Relaxed structures from a DFT study of O on Sb's site at the Sb core of the 30° Shockley partial in AlSb (F-43m)

They can include metastable forms and reference structures, such as a clean host or a free molecule. Learned potentials proposed many of the starting structures, and made any amorphous part.

The defect in the dipole's cell (Al288OSb287, charge -3), relaxed in r2SCAN:
576
Lattice="23.3494 -21.4254 1.0394 22.1577 21.4254 -0.9375 0 0 17.4789" pbc="T T T"
Sb 13.616 10.234 -0.398
Al 16.152 11.122 -0.262
Al 31.302 11.193 -0.333
Sb 18.712 6.663 -0.214
Sb 26.313 6.682 -0.179
Al 21.243 7.555 -0.178
Al 28.827 7.583 -0.24
Sb 21.23 10.231 -0.189
Sb 28.801 10.257 -0.241
Al 23.757 11.131 -0.184
Sb 16.184 13.807 -0.232
Al 18.723 14.696 -0.153
Al 26.294 14.713 -0.174
Al 26.38 4.007 -0.122
Sb 23.771 13.804 -0.141
Sb 18.79 17.373 -0.058
Sb 26.326 17.376 -0.083
Al 21.333 18.28 -0.03
Al 14.106 -3.159 0.269
Al 29.265 -3.121 0.252
Sb 31.913 -7.575 0.428
Al 11.645 -6.68 0.418
Sb 11.61 -4.016 0.375
Sb 34.462 -3.911 0.418
Al 34.443 -6.62 0.528
Sb 9.146 -7.578 0.652
Al 6.666 -3.08 0.808
Al 37.025 -3.062 0.914
Sb 6.817 -0.425 0.975
Al 4.34 0.443 1.036
Sb 44.882 -0.464 1.173
Al 42.392 0.448 1.238
Sb 4.659 3.106 1.349
Sb 37.192 -0.399 1.37
Al 7.285 3.835 1.449
Sb 7.279 6.565 1.517
Al 37.576 4.096 1.615
Sb 37.615 6.76 1.65
Al 9.801 7.504 1.716
Sb 35.069 3.268 1.809
Al 32.585 7.646 1.8
Sb 32.568 10.305 1.823
Al 12.343 11.153 1.763
Sb 10.215 -0.546 1.887
Sb 12.441 3.051 1.861
Sb 14.91 6.668 1.875
Sb 30.093 6.694 1.936
Sb 17.431 10.241 1.937
Al 14.95 3.983 1.968
Al 30.153 4.017 2.002
Sb 22.522 6.67 2.014
Al 17.439 7.559 1.962
Al 25.042 7.565 2.006
Sb 25.017 10.237 1.998
Al 19.963 11.129 1.994
Al 27.536 11.139 1.955
Sb 19.983 13.807 2.034
Sb 27.534 13.805 1.995
Sb 32.736 -0.448 2.121
Sb 20.06 3.109 2.056
Sb 27.648 3.112 2.068
Al 22.581 3.994 2.073
Al 22.514 14.703 2.053
Sb 22.564 17.377 2.149
Al 25.094 18.289 2.125
Sb 17.68 -0.455 2.176
Sb 25.289 -0.461 2.212
Al 12.662 0.382 2.214
Al 20.19 0.435 2.185
Al 27.799 0.437 2.178
Sb 20.405 -18.295 2.401
Al 22.935 -17.4 2.372
Sb 23 -14.72 2.45
Al 22.989 -6.692 2.443
Sb 15.374 -4.035 2.447
Sb 22.922 -4.017 2.363
Al 17.861 -3.122 2.36
Al 25.444 -3.135 2.374
Al 17.974 -13.798 2.503
Al 25.538 -13.842 2.467
Sb 25.554 -11.16 2.49
Sb 17.975 -11.128 2.522
Al 28.095 -10.292 2.549
Al 20.495 -10.247 2.479
Sb 20.468 -7.574 2.452
Sb 28.078 -7.605 2.507
Al 15.42 -6.697 2.509
Sb 30.562 -4.016 2.48
Al 33.088 -3.076 2.534
Al 12.929 -10.238 2.619
Sb 12.907 -7.577 2.595
Al 30.607 -6.698 2.586
Al 10.37 -3.124 2.579
Al 35.052 0.727 2.621
Sb 33.169 -11.211 2.699
Sb 35.715 -7.567 2.743
Al 7.886 -6.699 2.859
Sb 7.888 -4.049 2.937
Al 38.264 -6.705 2.982
Sb 38.323 -4.022 3.074
Al 40.888 -3.142 3.176
Sb 3.081 -0.457 3.222
Al 8.121 0.338 3.28
Al 0.596 0.447 3.295
Sb 41.144 -0.47 3.408
Al 38.651 0.409 3.51
Sb 8.516 3.003 3.693
Sb 38.799 3.114 3.752
Al 36.359 7.654 3.85
Sb 11.079 6.587 3.933
Al 11.083 3.867 3.994
Al 33.865 4.196 4.004
Sb 33.826 6.837 3.993
Al 13.603 7.54 4.035
Sb 13.613 10.241 3.976
Al 31.307 11.167 4.033
Al 28.828 7.58 4.128
Sb 28.798 10.249 4.127
Al 16.151 11.133 4.111
Sb 16.176 13.82 4.143
Sb 16.266 3.109 4.179
Sb 31.421 3.118 4.175
Al 18.784 3.999 4.231
Al 26.373 4 4.246
Sb 18.727 6.677 4.16
Sb 26.314 6.675 4.188
Al 21.253 7.561 4.195
Sb 21.233 10.237 4.181
Al 23.758 11.132 4.188
Sb 23.767 13.804 4.229
Al 18.718 14.701 4.224
Al 26.288 14.709 4.196
Al 31.512 0.419 4.328
Sb 23.862 3.105 4.27
Sb 18.775 17.379 4.326
Sb 26.33 17.376 4.282
Al 21.317 18.283 4.35
Sb 13.952 -0.466 4.431
Sb 21.487 -0.452 4.386
Sb 29.011 -0.46 4.409
Al 16.434 0.434 4.363
Al 24 0.431 4.381
Sb 24.183 -18.298 4.549
Al 21.642 -3.124 4.534
Al 19.149 -17.396 4.601
Al 26.739 -17.411 4.572
Al 21.739 -13.826 4.641
Sb 24.259 -7.587 4.64
Al 19.197 -6.682 4.633
Sb 19.133 -4.01 4.555
Sb 26.727 -4.031 4.585
Al 14.083 -3.133 4.61
Al 29.251 -3.125 4.629
Sb 19.215 -14.715 4.673
Sb 26.799 -14.73 4.654
Al 29.365 -13.906 4.73
Sb 29.378 -11.2 4.74
Sb 21.752 -11.147 4.664
Al 24.282 -10.265 4.669
Al 16.714 -10.239 4.716
Sb 16.686 -7.574 4.694
Al 26.791 -6.71 4.674
Sb 14.194 -11.11 4.798
Sb 31.918 -7.573 4.795
Al 11.652 -6.705 4.796
Sb 11.604 -4.057 4.765
Sb 34.483 -3.909 4.784
Al 31.907 -10.276 4.858
Al 34.452 -6.62 4.893
Sb 9.142 -7.602 5.011
Al 6.684 -3.108 5.165
Al 35.113 0.729 5.239
Al 37.068 -3.095 5.265
Al 4.335 0.446 5.428
Sb 6.797 -0.453 5.466
Sb 44.828 -0.459 5.574
Al 42.333 0.447 5.646
Sb 37.428 -0.465 5.724
Sb 4.635 3.117 5.72
Al 7.229 3.927 5.852
Sb 7.262 6.63 5.907
Al 37.602 4.106 5.955
Sb 37.62 6.772 6.018
Sb 35.112 3.249 6.134
Al 9.804 7.518 6.084
Al 12.344 11.164 6.136
Sb 10.26 -0.594 6.217
Sb 12.435 3.033 6.234
Sb 14.909 6.668 6.244
Al 32.577 7.652 6.206
Sb 32.565 10.307 6.211
Al 14.943 3.981 6.331
Al 30.14 4.019 6.342
Sb 30.085 6.695 6.308
Al 17.438 7.561 6.33
Sb 17.431 10.242 6.306
Al 27.537 11.137 6.324
Sb 20.074 3.113 6.435
Sb 27.635 3.111 6.438
Al 22.591 3.998 6.449
Sb 22.528 6.673 6.386
Al 25.048 7.565 6.375
Sb 25.019 10.237 6.368
Al 19.964 11.127 6.364
Sb 19.985 13.804 6.403
Sb 27.535 13.803 6.363
Al 22.514 14.701 6.424
Sb 32.953 -0.387 6.472
Sb 22.568 17.374 6.515
Al 25.096 18.285 6.489
Sb 25.246 -0.466 6.6
Sb 17.723 -0.448 6.57
Al 12.648 0.359 6.623
Al 20.222 0.44 6.566
Al 27.749 0.435 6.576
Al 22.923 -17.398 6.742
Sb 22.915 -4.018 6.738
Al 17.853 -3.118 6.729
Al 25.436 -3.138 6.749
Sb 20.39 -18.295 6.773
Sb 22.998 -14.719 6.819
Al 25.534 -13.833 6.838
Sb 20.461 -7.572 6.827
Al 22.984 -6.693 6.817
Sb 15.356 -4.016 6.799
Sb 30.587 -3.995 6.844
Al 17.981 -13.794 6.873
Sb 25.556 -11.152 6.858
Sb 17.974 -11.125 6.896
Al 28.099 -10.286 6.91
Al 20.495 -10.245 6.853
Sb 28.089 -7.596 6.871
Al 15.411 -6.682 6.877
Al 33.119 -3.041 6.891
Al 12.929 -10.244 7.002
Sb 12.907 -7.588 6.98
Al 30.621 -6.683 6.953
Al 10.388 -3.101 6.976
Sb 33.172 -11.2 7.069
Sb 35.714 -7.558 7.118
Al 7.887 -6.705 7.218
Sb 7.905 -4.057 7.304
Al 38.262 -6.696 7.367
Sb 38.31 -4.011 7.474
Al 40.875 -3.129 7.564
Sb 3.069 -0.46 7.597
Al 8.304 0.315 7.727
Al 0.599 0.452 7.663
Sb 41.073 -0.45 7.84
Al 38.564 0.483 7.971
Sb 8.517 3.016 8.047
Sb 38.787 3.164 8.134
Al 36.356 7.65 8.227
Al 33.862 4.076 8.349
Sb 11.081 6.6 8.301
Sb 13.616 10.245 8.346
Al 11.078 3.885 8.352
Sb 33.848 6.749 8.355
Al 13.605 7.545 8.403
Al 31.299 11.183 8.405
Sb 16.26 3.109 8.546
Sb 31.386 3.143 8.535
Sb 18.726 6.679 8.529
Al 28.823 7.576 8.502
Sb 28.796 10.247 8.499
Al 16.156 11.13 8.482
Sb 16.188 13.815 8.512
Al 31.594 0.477 8.615
Sb 23.862 3.105 8.649
Al 18.777 4.001 8.6
Al 26.375 4.003 8.622
Sb 26.309 6.676 8.563
Al 21.252 7.563 8.565
Sb 21.233 10.239 8.553
Al 23.759 11.132 8.559
Sb 23.769 13.806 8.6
Al 18.73 14.702 8.593
Al 26.29 14.709 8.563
Sb 29.084 -0.451 8.741
Al 16.452 0.436 8.748
Sb 18.8 17.379 8.689
Sb 26.33 17.376 8.651
Al 21.346 18.284 8.725
Sb 13.98 -0.463 8.823
Sb 21.464 -0.453 8.79
Al 23.977 0.43 8.774
Sb 24.174 -18.294 8.917
Al 26.721 -17.402 8.94
Sb 19.12 -4.008 8.929
Al 21.631 -3.125 8.908
Al 19.156 -17.392 8.983
Sb 19.219 -14.712 9.047
Sb 26.794 -14.722 9.026
Al 21.746 -13.828 9.016
Sb 21.759 -11.148 9.034
Al 24.289 -10.267 9.043
Sb 24.266 -7.587 9.009
Al 19.185 -6.681 9.008
Al 26.8 -6.713 9.043
Sb 26.738 -4.03 8.952
Al 14.088 -3.127 8.984
Al 29.264 -3.121 8.991
Al 29.346 -13.863 9.112
Sb 29.37 -11.172 9.116
Al 16.703 -10.237 9.088
Sb 16.67 -7.569 9.066
Sb 14.179 -11.103 9.191
Al 31.908 -10.275 9.23
Sb 31.915 -7.572 9.167
Al 11.654 -6.703 9.18
Sb 11.617 -4.063 9.15
Sb 34.464 -3.91 9.159
Al 34.446 -6.619 9.269
Sb 9.142 -7.593 9.377
Al 6.688 -3.127 9.527
Al 37.027 -3.062 9.655
Sb 6.779 -0.462 9.802
Al 4.322 0.45 9.8
Sb 44.915 -0.463 9.971
Al 42.416 0.444 10.007
Sb 37.194 -0.398 10.11
Sb 4.629 3.121 10.079
Al 7.213 3.953 10.188
Sb 7.255 6.646 10.27
Al 37.579 4.097 10.356
Sb 37.616 6.761 10.391
Sb 35.07 3.271 10.549
Al 9.804 7.511 10.457
Al 32.584 7.655 10.545
Al 12.345 11.157 10.509
Sb 10.246 -0.553 10.618
Sb 12.423 3.041 10.599
Sb 14.905 6.668 10.613
Sb 32.564 10.317 10.571
Al 14.931 3.98 10.695
Al 30.154 4.02 10.744
Sb 30.094 6.698 10.68
Al 17.435 7.56 10.7
Al 25.042 7.565 10.749
Sb 17.433 10.243 10.68
Sb 25.018 10.238 10.74
Al 19.966 11.133 10.737
Al 27.537 11.14 10.693
Sb 27.537 13.806 10.732
Sb 20.056 3.108 10.809
Sb 27.649 3.113 10.809
Al 22.578 3.994 10.821
Sb 22.521 6.67 10.759
Sb 19.994 13.812 10.779
Al 22.528 14.71 10.8
Sb 32.736 -0.449 10.857
Al 27.798 0.438 10.918
Sb 22.596 17.386 10.897
Al 25.136 18.3 10.875
Sb 25.288 -0.463 10.953
Sb 17.655 -0.448 10.998
Al 12.641 0.37 10.983
Al 20.172 0.435 10.966
Sb 20.411 -18.297 11.147
Al 22.942 -17.403 11.125
Sb 22.921 -4.018 11.103
Al 17.846 -3.116 11.109
Al 25.444 -3.137 11.115
Sb 23.006 -14.724 11.196
Al 17.976 -13.796 11.243
Al 25.543 -13.845 11.222
Sb 25.557 -11.163 11.235
Al 20.496 -10.247 11.219
Sb 20.467 -7.574 11.19
Sb 28.079 -7.609 11.25
Al 22.989 -6.693 11.183
Sb 15.352 -4.017 11.174
Sb 30.562 -4.017 11.219
Sb 17.975 -11.126 11.261
Al 28.098 -10.297 11.299
Al 15.402 -6.679 11.256
Al 30.607 -6.699 11.326
Al 10.374 -3.07 11.319
Al 33.087 -3.076 11.272
Sb 33.172 -11.205 11.442
Al 12.915 -10.196 11.393
Sb 12.877 -7.522 11.404
Al 35.05 0.729 11.355
Sb 35.717 -7.564 11.487
Al 7.891 -6.708 11.584
Al 38.266 -6.704 11.726
Sb 7.915 -4.065 11.664
Sb 38.325 -4.022 11.816
Al 40.891 -3.144 11.921
Al 8.218 0.348 12.008
Sb 3.213 -0.454 12.059
Al 0.69 0.436 12.09
Sb 41.141 -0.472 12.157
Al 38.649 0.407 12.252
Sb 8.48 3.029 12.375
Sb 38.802 3.111 12.49
Al 36.359 7.655 12.589
Al 11.042 3.844 12.722
Al 33.866 4.198 12.743
Sb 11.071 6.569 12.676
Sb 33.826 6.839 12.733
Sb 13.61 10.226 12.719
Al 13.592 7.519 12.777
Al 31.313 11.191 12.781
Sb 16.222 3.087 12.918
Sb 31.423 3.119 12.914
Sb 18.712 6.662 12.901
Sb 26.32 6.683 12.93
Al 21.242 7.557 12.938
Al 28.832 7.594 12.87
Sb 21.235 10.235 12.923
Sb 28.805 10.267 12.87
Al 16.145 11.123 12.854
Al 23.763 11.138 12.931
Sb 16.176 13.812 12.885
Al 26.317 14.725 12.94
Sb 23.867 3.108 13.012
Al 18.754 3.983 12.976
Al 26.377 4.006 12.987
Sb 23.789 13.813 12.973
Al 18.718 14.697 12.965
Sb 26.384 17.394 13.031
Sb 21.498 -0.454 13.139
Sb 29.015 -0.46 13.145
Al 24.008 0.434 13.126
Al 31.514 0.419 13.065
Sb 18.782 17.375 13.067
Al 21.327 18.279 13.09
Al 16.313 0.419 13.176
Sb 24.203 -18.302 13.302
Al 19.153 -17.398 13.344
Al 26.761 -17.429 13.336
Sb 19.131 -4.013 13.294
Sb 26.73 -4.034 13.324
Al 14.078 -3.126 13.349
Al 21.641 -3.126 13.275
Sb 13.776 -0.48 13.283
Sb 19.218 -14.717 13.412
Sb 26.808 -14.744 13.411
Al 21.743 -13.829 13.383
Sb 21.756 -11.149 13.402
Al 24.285 -10.267 13.412
Sb 16.684 -7.569 13.428
Sb 24.262 -7.589 13.378
Al 19.198 -6.684 13.372
Al 26.793 -6.712 13.415
Al 29.253 -3.126 13.368
Al 29.368 -13.907 13.515
Sb 29.378 -11.202 13.501
Sb 14.196 -11.108 13.542
Al 16.715 -10.234 13.454
Sb 31.917 -7.573 13.536
Sb 34.479 -3.91 13.522
Al 31.907 -10.276 13.601
Al 11.608 -6.582 13.607
Al 34.449 -6.621 13.634
Sb 11.549 -3.883 13.588
Sb 9.137 -7.569 13.762
Al 6.756 -3.091 13.894
Al 37.063 -3.097 14.003
Al 35.105 0.728 13.972
Sb 7.205 -0.489 14.338
Sb 44.839 -0.463 14.316
Al 4.638 0.393 14.26
Al 42.341 0.449 14.385
Sb 37.416 -0.467 14.46
Sb 4.699 3.086 14.474
Al 7.299 3.847 14.628
Al 37.602 4.098 14.689
Sb 7.288 6.571 14.677
Sb 37.625 6.761 14.748
Al 9.808 7.514 14.825
Sb 35.112 3.247 14.871
Al 32.579 7.657 14.946
Al 12.343 11.159 14.875
Sb 12.269 2.822 14.986
Sb 14.85 6.565 14.983
Sb 30.088 6.7 15.047
Sb 17.409 10.197 15.044
Sb 32.566 10.315 14.953
Al 14.83 3.84 15.067
Al 30.144 4.023 15.08
Sb 22.534 6.68 15.125
Al 17.39 7.502 15.068
Al 25.056 7.582 15.114
Sb 25.041 10.261 15.108
Al 19.946 11.104 15.103
Al 27.563 11.183 15.066
Sb 19.981 13.786 15.141
Sb 27.591 13.865 15.11
Sb 32.951 -0.389 15.211
Sb 20.069 3.112 15.17
Sb 27.641 3.113 15.177
Al 22.59 4.002 15.186
Al 22.513 14.692 15.161
Al 25.111 18.28 15.227
Sb 17.709 -0.46 15.309
Sb 25.263 -0.466 15.336
Al 20.213 0.44 15.304
Al 27.761 0.438 15.314
Sb 22.578 17.367 15.251
Sb 20.397 -18.295 15.516
Al 22.934 -17.403 15.488
Sb 15.353 -4.021 15.538
Sb 22.921 -4.021 15.473
Al 17.851 -3.129 15.469
Al 25.44 -3.138 15.486
Al 12.163 0.059 15.457
Sb 23 -14.722 15.561
Al 17.981 -13.796 15.608
Al 25.538 -13.84 15.585
Sb 25.557 -11.157 15.601
Sb 17.979 -11.127 15.629
Al 20.498 -10.248 15.589
Sb 20.468 -7.575 15.56
Sb 28.088 -7.597 15.616
Al 15.419 -6.683 15.617
Al 22.988 -6.695 15.554
Sb 30.587 -3.996 15.584
Al 33.118 -3.042 15.63
Al 28.099 -10.287 15.663
Al 12.926 -10.234 15.736
Sb 12.907 -7.571 15.716
Al 30.619 -6.684 15.693
Sb 33.17 -11.204 15.809
Al 10.454 -2.709 15.793
O 10.556 -0.837 15.815
Sb 35.711 -7.563 15.857
Al 7.956 -6.605 15.978
Al 38.258 -6.699 16.104
Sb 8.002 -3.912 16.075
Sb 38.305 -4.015 16.21
Al 40.869 -3.132 16.297
Sb 3.127 -0.467 16.304
Al 0.642 0.451 16.377
Sb 41.052 -0.452 16.562
Al 9 -0.013 16.717
Al 38.549 0.484 16.703
Sb 8.638 2.807 16.799
Sb 38.783 3.162 16.872
Sb 11.088 6.603 17.039
Al 36.362 7.632 16.953
Al 11.082 3.9 17.105
Al 33.863 4.071 17.087
Sb 33.851 6.742 17.091
Al 13.61 7.533 17.14
Sb 16.229 3.089 17.277
Sb 31.386 3.141 17.273
Al 18.759 3.985 17.33
Al 16.378 0.421 17.44
Al 31.597 0.476 17.355
Sb 23.868 3.108 17.382
Sb 13.876 -0.51 17.499
Sb 21.486 -0.456 17.507
Sb 29.088 -0.451 17.482
Al 23.993 0.433 17.504
Al 21.638 -3.128 17.642
Sb 24.198 -18.296 17.658
Al 19.152 -17.391 17.718
Al 26.757 -17.426 17.683
Sb 24.266 -7.585 17.747
Al 19.196 -6.688 17.742
Sb 19.13 -4.017 17.662
Sb 26.739 -4.026 17.691
Sb 19.215 -14.711 17.784
Sb 26.805 -14.74 17.764
Al 21.741 -13.826 17.752
Sb 21.757 -11.147 17.772
Al 24.286 -10.264 17.779
Al 16.711 -10.246 17.821
Sb 16.684 -7.578 17.797
Al 26.798 -6.707 17.782
Al 29.362 -13.895 17.862
Sb 29.374 -11.194 17.86
Sb 14.192 -11.127 17.904
Al 31.906 -10.278 17.97
